Computed values

compound	system	theory	remark	result
low-density amorphous structure of InGaZnO4 at 4.75 grams per cubic centimetre	Zn atom (bonded to 4 O at 1.95 to 2.03 Å), quenched structure 3, no defects	HSE06 on r2SCAN geometries	such values missed their lab check; a learned potential made the glass	⁶⁷Zn C_Q 10.0 MHz
amorphous InZnO_x (In/Zn = 1/3)	Zn atom (bonded to 4 O; 2.92 Å from the defect) at interstitial H (charge +1; as a hydroxyl; nearest metals Zn at 2.4 Å, Zn at 2.4 Å, Zn at 2.5 Å, Zn at 2.9 Å and Zn at 2.9 Å)	LAK on r2SCAN geometries	such values missed their lab check; a learned potential made the glass	⁶⁷Zn C_Q 18.5 MHz
amorphous indium gallium zinc oxide with an atomic ratio of In:Ga:Zn = 2:1:1	Zn atom (neighbours O at 1.91, 1.95 and 2.02 Å; H at 1.72 Å; nearest metal Zn at 2.98 Å; 1.72 Å from the defect) at an O vacancy holding two H (charge +2; as one H on metal and a hydroxyl; the missing O was bonded to 1 In, 1 Ga and 2 Zn; nearest metals In at 1.8 Å, Zn at 2.0 Å, Zn at 2.2 Å, Ga at 2.4 Å and Zn at 3.6 Å)	DFT-r2SCAN	such values missed their lab check; a learned potential made the glass	⁶⁷Zn C_Q -26.6 MHz; quadrupolar asymmetry parameter ηQ 0.75
amorphous In-Ga-Zn oxide (In:Ga:Zn = 1:4:1)	Zn atom (bonded to 4 O at 1.99 to 2.07 Å), defect-free, quenched sample 1	LAK on r2SCAN geometries	such values missed their lab check; a learned potential made the glass	⁶⁷Zn C_Q -20.2 MHz
amorphous indium gallium zinc oxide with an atomic ratio of In:Ga:Zn = 1:3:6	Zn atom (bonded to 4 O at 1.87 to 2.02 Å), quenched structure 4, no defects	r2SCAN with semicore states	such values missed their lab check; a learned potential made the glass; the sign means little, as η is near 1	⁶⁷Zn C_Q 15.7 MHz
amorphous indium gallium zinc oxide with an atomic ratio of In:Ga:Zn = 1:1:4	Zn atom (bonded to 4 O; 2.59 Å from the defect) at interstitial H (charge -1; as a hydroxyl; nearest metals In at 2.4 Å, Zn at 2.5 Å, In at 2.6 Å, Zn at 2.6 Å and Ga at 3.5 Å)	HSE06 on r2SCAN geometries	such values missed their lab check; a learned potential made the glass; it may ionize in a larger cell; metals trap two of the electrons, and in HSE06 such forms are almost never as stable as charge +1	⁶⁷Zn C_Q -30.0 MHz
amorphous indium gallium zinc oxide with an atomic ratio of In:Ga:Zn = 3:1:2	Zn atom (bonded to 4 O; 3.70 Å from the defect) at interstitial H (charge -1; as H on metal; nearest metals Zn at 1.8 Å, In at 1.9 Å, In at 2.8 Å, Zn at 3.1 Å and Ga at 3.3 Å)	HSE06 on r2SCAN geometries	such values missed their lab check; a learned potential made the glass; usually not the lowest form at this charge	⁶⁷Zn C_Q -27.6 MHz
amorphous In-Ga-Zn oxide (In:Ga:Zn = 2:1:3)	Zn atom (neighbours O at 1.92, 2.09 and 2.13 Å; H at 1.54 Å; nearest metal Zn at 3.04 Å; 1.54 Å from the defect) at an O vacancy holding one H (charge -1; as H on metal; the missing O was bonded to 1 In, 2 Ga and 1 Zn; nearest metals Ga at 1.3 Å, In at 1.7 Å, Zn at 2.7 Å, Ga at 3.1 Å and Zn at 3.3 Å)	DFT-r2SCAN	such values missed their lab check; a learned potential made the glass; metals trap two of the electrons, and in HSE06 such forms are almost never as stable as charge +1	⁶⁷Zn C_Q -37.9 MHz; quadrupolar asymmetry parameter ηQ 0.31
amorphous InZnO_x (In/Zn = 1/5)	Zn atom (bonded to 4 O at 1.89 to 2.05 Å), quenched structure 2, no defects	DFT-r2SCAN	such values missed their lab check; a learned potential made the glass	⁶⁷Zn C_Q -27.5 MHz; quadrupolar asymmetry parameter ηQ 0.52
amorphous indium gallium zinc oxide with an atomic ratio of In:Ga:Zn = 1:1:2	Zn atom (neighbours O at 2.02, 2.04, 2.04 and 2.13 Å; H at 1.67 Å; nearest metal Zn at 2.82 Å; 1.66 Å from the defect) at interstitial H (charge -1; as H on metal; nearest metals Zn at 1.7 Å, In at 1.9 Å, Zn at 2.3 Å, Zn at 2.9 Å and Ga at 3.1 Å)	DFT-r2SCAN	such values missed their lab check; a learned potential made the glass; usually not the lowest form at this charge; includes a lasting rearrangement of the glass	⁶⁷Zn C_Q 26.9 MHz; quadrupolar asymmetry parameter ηQ 0.14
amorphous GaZnO_x (Ga/Zn = 1/5)	Zn atom (bonded to 4 O; 3.69 Å from the defect) at an O vacancy holding one H (charge +1; as H on metal; the missing O was bonded to 4 Zn; nearest metals Zn at 1.7 Å, Zn at 2.1 Å, Zn at 2.7 Å, Zn at 2.7 Å and Ga at 3.2 Å)	LAK on r2SCAN geometries	such values missed their lab check; a learned potential made the glass	⁶⁷Zn C_Q -19.8 MHz
amorphous indium gallium zinc oxide with an atomic ratio of In:Ga:Zn = 5:1:6	Zn atom (neighbours O at 1.98, 1.99, 2.15 and 2.16 Å; H at 1.74 Å; nearest metal Zn at 2.60 Å; 1.74 Å from the defect) at interstitial H (charge -1; as H on metal; nearest metals Zn at 1.7 Å, Zn at 1.7 Å, Zn at 1.8 Å, In at 2.9 Å and Zn at 3.3 Å)	LAK on r2SCAN geometries	such values missed their lab check; a learned potential made the glass; usually not the lowest form at this charge; includes a lasting rearrangement of the glass	⁶⁷Zn C_Q 14.3 MHz; quadrupolar asymmetry parameter ηQ 0.68
amorphous indium gallium zinc oxide with an atomic ratio of In:Ga:Zn = 4:2:3	Zn atom (bonded to 4 O and 1 H; to 4 O without the defect; 2.17 Å from the defect) at an O vacancy holding two H (charge 0; as two H on metals; the missing O was bonded to 3 In; nearest metals In at 1.9 Å, In at 2.2 Å, In at 2.3 Å, Zn at 2.9 Å and Zn at 3.2 Å)	HSE06 on r2SCAN geometries	such values missed their lab check; a learned potential made the glass	⁶⁷Zn C_Q 24.4 MHz
amorphous GaZnO_x (Ga/Zn = 1/2)	Zn atom (bonded to 5 O at 1.88 to 2.42 Å), quenched structure 1, no defects	DFT-r2SCAN	such values missed their lab check; a learned potential made the glass	⁶⁷Zn C_Q -32.5 MHz; quadrupolar asymmetry parameter ηQ 0.50
amorphous indium gallium zinc oxide with an atomic ratio of In:Ga:Zn = 5:1:3	Zn atom (bonded to 4 O; 3.13 Å from the defect) at interstitial H (charge +1; as a hydroxyl; nearest metals Ga at 2.4 Å, Zn at 2.5 Å, Zn at 2.6 Å, Zn at 3.1 Å and Ga at 3.2 Å)	HSE06 on r2SCAN geometries	such values missed their lab check; a learned potential made the glass; includes a lasting rearrangement of the glass	⁶⁷Zn C_Q 13.7 MHz
amorphous indium gallium zinc oxide with an atomic ratio of In:Ga:Zn = 2:1:2	Zn atom (bonded to 4 O at 1.91 to 2.08 Å), quenched structure 3, no defects	LAK on r2SCAN geometries	such values missed their lab check; a learned potential made the glass	⁶⁷Zn C_Q -26.2 MHz